Simulation summary

- Co₅Cu₂Ti₇ (No. 123), lattice parameters set to Co₅Cu₂Al₇ values: r2SCAN calculated band gap 0.00 eV
- C₄H₃BrN₂ (No. 14), external pressure of 3 GPa: rVV10 calculated band gap 2.76 eV
- HgAl₄Sb₄Te (No. 160): PET-OMAD-S (machine-learned potential) lowest optical-branch frequency at the BZ center (negative for an imaginary mode) 19.35 cm⁻¹
- Pb₂CdBi₂ (No. 139): PET-OMAD-S (machine-learned potential) (remark: without LO-TO splitting) maximum zone-center phonon frequency (no LO-TO splitting) 103 cm⁻¹
- Rh₃ReAs₄ (No. 6), -2% (001) biaxial strain: PET-OMAD-S (machine-learned potential) elastic strain energy 10.01 meV per atom, average in-plane stress (tensile positive) -5.116 GPa
- silicon carbide (SiC) (No. 156), +2% uniaxial deformation along [11̄00], cell otherwise fixed: r2SCAN electron effective mass 0.35 m₀; vs experimental value: unstrained SiC (phase not stated): electron mass 0.6 m_e (mean value)
- Pt₃Rh₃Al₂ (No. 47): HSE06 (remark: doubtful: it includes the strain energy of another functional's geometry) formation energy -0.75 eV/atom
- Sc₄SiTe₃ (No. 221): PBEsol formation energy -1.04 eV/atom
- In₃PbBi (No. 11): MACE-MPA-0 (machine-learned potential) (remark: doubtful) compression modulus 34 GPa
- Sc₂STe₂ (No. 166), -0.8% (0001) biaxial strain: HSE06 (remark: doubtful) calculated band gap 0.35 eV
- palladium silicide (Pd₂Si) (No. 194): r2SCAN calculated band gap 0.00 eV; vs experimental value: Pd2Si (P-62m): band gap 0 eV (a metal, no gap)
- BaNiPb3 (I4mm), on the lattice of BaPdPb3: PBEsol compression modulus 39 GPa